Simulation summary

[EAM (force field)] CuAgCoTi (#216): elastic constant C11 = 104.1 GPa, elastic constant C12 = 126.6 GPa, elastic constant C44 = 53.94 GPa
[GGA-PBEsol] SrNbOsGa (F-43m) (remark: doubtful: the cell is unstable against strain in DFT): elastic constant C11 = 193.2 GPa, elastic constant C12 = 110.4 GPa, elastic constant C44 = -12.76 GPa
[HSE] CuPd2Nb (#123) (remark: doubtful: the cell is unstable against strain in DFT): elastic constant C11 = 179.2 GPa, elastic constant C12 = 128.3 GPa, elastic constant C13 = 192.0 GPa, elastic constant C33 = 192.7 GPa, elastic constant C44 = -35.74 GPa
[GGA-PBEsol] LiAlS2 (R-3m) (remark: doubtful: the cell is unstable against strain in DFT): elastic constant C11 = 112.5 GPa, elastic constant C12 = 30.31 GPa, elastic constant C13 = 19.69 GPa, elastic constant C33 = 186.9 GPa, elastic constant C44 = -17.44 GPa
[HSE] TaMgSb (#129) (remark: doubtful: the cell is unstable against strain in DFT): elastic constant C11 = 84.14 GPa, elastic constant C12 = 144.6 GPa, elastic constant C13 = 53.00 GPa, elastic constant C33 = 186.0 GPa, elastic constant C44 = 34.66 GPa
[GGA-PBEsol] lithium azide (LiN3) (#166) (remark: doubtful: the cell is unstable against strain in DFT): elastic constant C11 = 56.82 GPa, elastic constant C12 = 19.19 GPa, elastic constant C13 = 17.28 GPa, elastic constant C33 = 163.7 GPa, elastic constant C44 = -15.20 GPa
[GGA-PBEsol] Zn2NbHf (#225) (remark: doubtful: the cell is unstable against strain in DFT): elastic constant C11 = 88.12 GPa, elastic constant C12 = 171.2 GPa, elastic constant C44 = 81.55 GPa
[GGA-PBEsol] In3AlN3Sb (R3m) (remark: doubtful: the cell is unstable against strain in DFT): elastic constant C11 = 160.3 GPa, elastic constant C12 = 72.39 GPa, elastic constant C13 = 34.33 GPa, elastic constant C33 = 118.2 GPa, elastic constant C44 = -38.78 GPa
[GGA-PBEsol] NaCsSe (#131) (remark: doubtful: the cell is unstable against strain in DFT): elastic constant C11 = 22.87 GPa, elastic constant C12 = 18.13 GPa, elastic constant C13 = 10.26 GPa, elastic constant C33 = 27.14 GPa, elastic constant C44 = -36.14 GPa
[PET-OMAD-S (machine-learned potential)] Al4NAsSb2 (#160): elastic constant C11 = -552.9 GPa, elastic constant C12 = 692.4 GPa, elastic constant C13 = 42.63 GPa, elastic constant C33 = 150.4 GPa, elastic constant C44 = 1.57 GPa
[PET-OMAD-S (machine-learned potential)] InZr2Mg (#225) (remark: doubtful: the cell is unstable against strain in DFT): elastic constant C11 = 82.44 GPa, elastic constant C12 = 87.00 GPa, elastic constant C44 = 67.62 GPa
[PET-OMAD-S (machine-learned potential)] Sn2CaSrN4 (#99) (remark: doubtful: the cell is unstable against strain in DFT): elastic constant C11 = 75.55 GPa, elastic constant C12 = 182.6 GPa, elastic constant C13 = 58.16 GPa, elastic constant C33 = 192.4 GPa, elastic constant C44 = -101.4 GPa
[GGA-PBEsol] ZnPtNiMg (#216) (remark: doubtful: the cell is unstable against strain in DFT): elastic constant C11 = 128.9 GPa, elastic constant C12 = 157.1 GPa, elastic constant C44 = 90.97 GPa
[GGA-PBEsol] SrAg2SeTe (P3m1): elastic constant C11 = 79.15 GPa, elastic constant C12 = 40.28 GPa, elastic constant C13 = 36.82 GPa, elastic constant C33 = 76.38 GPa, elastic constant C44 = -1.33 GPa
[SevenNet-0 (machine-learned potential)] TaWSi2C4 (#156): elastic constant C11 = 256.1 GPa, elastic constant C12 = 138.5 GPa, elastic constant C13 = 195.1 GPa, elastic constant C33 = 323.7 GPa, elastic constant C44 = -69.50 GPa
[MACE-MPA-0 (machine-learned potential)] Cu2Si (#166): elastic constant C11 = 149.6 GPa, elastic constant C12 = 130.9 GPa, elastic constant C13 = 70.33 GPa, elastic constant C33 = 197.0 GPa, elastic constant C44 = 15.21 GPa
[r²SCAN] Ca3Ba2Ge (#166): elastic constant C11 = 23.37 GPa, elastic constant C12 = 17.29 GPa, elastic constant C13 = 11.27 GPa, elastic constant C33 = 31.08 GPa, elastic constant C44 = 10.05 GPa
[GGA-PBEsol] Cu4NiRh2 (#139) (remark: doubtful: the cell is unstable against strain in DFT): elastic constant C11 = 164.9 GPa, elastic constant C12 = 186.5 GPa, elastic constant C13 = 163.0 GPa, elastic constant C33 = 229.6 GPa, elastic constant C44 = 111.2 GPa
[GGA-PBEsol] RuCuIr2 (Fm-3m) (remark: doubtful: the cell is unstable against strain in DFT): elastic constant C11 = 117.8 GPa, elastic constant C12 = 368.1 GPa, elastic constant C44 = 132.1 GPa
[PET-OMat-S (machine-learned potential)] NbMoY2Si2 (#115): elastic constant C11 = 116.3 GPa, elastic constant C12 = 130.9 GPa, elastic constant C13 = 61.56 GPa, elastic constant C33 = 167.8 GPa, elastic constant C44 = 62.60 GPa
[PET-OMAD-S (machine-learned potential)] GaHf2Ge3 (#166) (remark: doubtful: the cell is unstable against strain in DFT): elastic constant C11 = 100.1 GPa, elastic constant C12 = 107.1 GPa, elastic constant C13 = 82.24 GPa, elastic constant C33 = 163.6 GPa, elastic constant C44 = -4.11 GPa
[SG4] ScK2F5 (#123): elastic constant C11 = 33.57 GPa, elastic constant C12 = 3.77 GPa, elastic constant C13 = 6.37 GPa, elastic constant C33 = 116.2 GPa, elastic constant C44 = -2.57 GPa
[PET-OMat-S (machine-learned potential)] Zr6GaSi (P-6m2) (remark: doubtful: the cell is unstable against strain in DFT): elastic constant C11 = 103.0 GPa, elastic constant C12 = 139.5 GPa, elastic constant C13 = 74.04 GPa, elastic constant C33 = 171.4 GPa, elastic constant C44 = 48.88 GPa
[PET-OMAD-S+D3(BJ) (machine-learned potential)] ZrMo2Se8 (P-3m1) (remark: doubtful: it relaxed to a cell whose proportions differ from the given one's by over 8%): elastic constant C11 = 51.96 GPa, elastic constant C12 = 65.81 GPa, elastic constant C13 = 24.47 GPa, elastic constant C33 = 26.86 GPa, elastic constant C44 = 9.84 GPa
[N12] PbHgS2 (#115) (remark: doubtful: the cell is unstable against strain in DFT): elastic constant C11 = 58.16 GPa, elastic constant C12 = 32.75 GPa, elastic constant C13 = 41.56 GPa, elastic constant C33 = 55.94 GPa, elastic constant C44 = -15.40 GPa
[HSE06+D3(BJ)] LaBr2I (#166) (remark: doubtful: the cell is unstable against strain in DFT): elastic constant C11 = 52.82 GPa, elastic constant C12 = 64.55 GPa, elastic constant C13 = 13.36 GPa, elastic constant C33 = 27.87 GPa, elastic constant C44 = 12.31 GPa
[GGA-PBEsol] Au3Zn (I4/mmm) (remark: doubtful: the cell is unstable against strain in DFT): elastic constant C11 = 154.1 GPa, elastic constant C12 = 180.8 GPa, elastic constant C13 = 145.7 GPa, elastic constant C33 = 178.9 GPa, elastic constant C44 = 25.84 GPa
[LDA] RhCs3F6 (#148): elastic constant C11 = 58.16 GPa, elastic constant C12 = 41.29 GPa, elastic constant C13 = 33.55 GPa, elastic constant C33 = 51.91 GPa, elastic constant C44 = 11.45 GPa
[PET-MAD-S 1.6 (machine-learned potential)] KTl2NbSe4 (I-42m): elastic constant C11 = 43.73 GPa, elastic constant C12 = 8.34 GPa, elastic constant C13 = 8.11 GPa, elastic constant C33 = 37.63 GPa, elastic constant C44 = 1.50 GPa
[SevenNet-l3i5 (machine-learned potential)] NiZnGaAl (F-43m) (remark: doubtful: the cell is unstable against strain in DFT): elastic constant C11 = 108.8 GPa, elastic constant C12 = 125.8 GPa, elastic constant C44 = 34.53 GPa
[SevenNet-l3i5 (machine-learned potential)] NaScSSe (#160) (remark: doubtful: the cell is unstable against strain in DFT): elastic constant C11 = 76.00 GPa, elastic constant C12 = 28.57 GPa, elastic constant C13 = 23.93 GPa, elastic constant C33 = 97.31 GPa, elastic constant C44 = -18.11 GPa
[SevenNet-l3i5 (machine-learned potential)] rubidium dibromoiodate (RbIBr2) (#194): elastic constant C11 = 6.21 GPa, elastic constant C12 = 4.01 GPa, elastic constant C13 = 5.82 GPa, elastic constant C33 = 12.88 GPa, elastic constant C44 = 0.22 GPa